Calculated properties

Boltzmann equation in r2SCAN run on CsLaS6 in #125, temperature: 300 finished: Tr(κ_L)/3 at 300 K from DFT (r2SCAN) and the Boltzmann transport equation = 0.76 W/m-K
Boltzmann equation in r2SCAN+rVV10 run on SmOI in P4/nmm, temperature: 300 finished: Tr(κ_L)/3 at 300 K from DFT (r2SCAN) and the Boltzmann transport equation = 6.87 W/m-K, 300 K lattice thermal conductivity (LTC) in the lowest-κ direction from r2SCAN Boltzmann transport calculations = 1.01 W/m-K, maximum-to-minimum directional phonon thermal conductivity ratio at 300 K from vdW-corrected r²SCAN = 9.7, r2SCAN+vdW average phonon linewidth-to-frequency ratio at 300 K = 1.3 %, fractional contribution of intermode tunnelling to κ_ph at T = 300 K from the phonon Boltzmann equation in r2SCAN = 1 %
Boltzmann equation in r2SCAN run on K3AuGe4 in #59 finished: Tr(κ_L)/3 at 300 K from DFT (r2SCAN) and the Boltzmann transport equation = 0.68 W/m-K
Boltzmann equation in r2SCAN run on Bi2TiO5 in #36, temperature: 300 finished: Tr(κ_L)/3 at 300 K from DFT (r2SCAN) and the Boltzmann transport equation = 1.35 W/m-K
Boltzmann equation in r2SCAN+rVV10 run on Sn3Se2S4 in #12 finished: Tr(κ_L)/3 at 300 K from DFT (r2SCAN) and the Boltzmann transport equation = 7.89 W/m-K, 300 K lattice thermal conductivity (LTC) in the lowest-κ direction from r2SCAN Boltzmann transport calculations = 1.83 W/m-K, fractional contribution of intermode tunnelling to κ_ph at T = 300 K from the phonon Boltzmann equation in r2SCAN = 2 %, r2SCAN+vdW average phonon linewidth-to-frequency ratio at 300 K = 2.0 %, maximum-to-minimum directional phonon thermal conductivity ratio at 300 K from vdW-corrected r²SCAN = 6.1
Boltzmann equation in r2SCAN run on K2Zn3O4 in #15 finished: Tr(κ_L)/3 at 300 K from DFT (r2SCAN) and the Boltzmann transport equation = 2.66 W/m-K, ratio of maximum to minimum directional lattice thermal conductivity at 300 K from the Boltzmann transport equation with the r2SCAN functional = 1.67, 300 K lattice thermal conductivity (LTC) in the lowest-κ direction from r2SCAN Boltzmann transport calculations = 2.12 W/m-K
Boltzmann equation in r2SCAN run on BaB2Se4 in #97, temperature: 300 finished: Tr(κ_L)/3 at 300 K from DFT (r2SCAN) and the Boltzmann transport equation = 4.63 W/m-K, κ_lat along the lowest-conductivity axis (T = 300 K, r²SCAN) = 1.80 W/m-K, κ_L,max/κ_L,min (r2SCAN, 300 K) = 5.7, average frequency-normalised phonon broadening at 300 K at the r2SCAN level = 1.5 %, fractional contribution of intermode tunnelling to κ_ph at T = 300 K from the phonon Boltzmann equation in r2SCAN = 3 %
Boltzmann equation in r2SCAN+rVV10 run on K2SnAs2 in #72, temperature: 300 finished: Tr(κ_L)/3 at 300 K from DFT (r2SCAN) and the Boltzmann transport equation = 0.83 W/m-K, 300 K lattice thermal conductivity (LTC) in the lowest-κ direction from r2SCAN Boltzmann transport calculations = 0.58 W/m-K, ratio of maximum to minimum directional lattice thermal conductivity at 300 K from the Boltzmann transport equation with the r2SCAN functional = 2.00
Boltzmann equation in r2SCAN run on Ca3Rh(CN)3 in #176, temperature: 300 finished: Tr(κ_L)/3 at 300 K from DFT (r2SCAN) and the Boltzmann transport equation = 1.90 W/m-K
Boltzmann equation in r2SCAN run on KBeB3N4 in #1, temperature: 300 finished: Tr(κ_L)/3 at 300 K from DFT (r2SCAN) and the Boltzmann transport equation = 17.77 W/m-K, κ_lat along the lowest-conductivity axis (T = 300 K, r²SCAN) = 1.91 W/m-K, κ_L,max/κ_L,min (r2SCAN, 300 K) = 13.6, average frequency-normalised phonon broadening at 300 K at the r2SCAN level = 3.1 %, fractional contribution of intermode tunnelling to κ_ph at T = 300 K from the phonon Boltzmann equation in r2SCAN = 2 %
Boltzmann equation in r2SCAN run on marcasite-type OsTe2 finished: Tr(κ_L)/3 at 300 K from DFT (r2SCAN) and the Boltzmann transport equation = 29.99 W/m-K
Boltzmann equation in r2SCAN run on ZnGa2TiN4 in Pmn21, temperature: 300 finished: Tr(κ_L)/3 at 300 K from DFT (r2SCAN) and the Boltzmann transport equation = 54.37 W/m-K, κ_lat along the lowest-conductivity axis (T = 300 K, r²SCAN) = 51.70 W/m-K, ratio of maximum to minimum directional lattice thermal conductivity at 300 K from the Boltzmann transport equation with the r2SCAN functional = 1.13, mean relative phonon linewidth at 300 K (BTE, r2SCAN) = 0.6 %, fractional contribution of intermode tunnelling to κ_ph at T = 300 K from the phonon Boltzmann equation in r2SCAN = 0.0 %